Q: What does RPBE give for Re diffusion along the Σ9 (221)[1$\bar{1}$0] STGB in fcc Ir (remark: the same calculation in r2SCAN missed its lab check; not relaxed in its magnetic state)?
A: The solute segregation energy from the preferred site in bulk iridium (negative for binding) is -0.13 eV.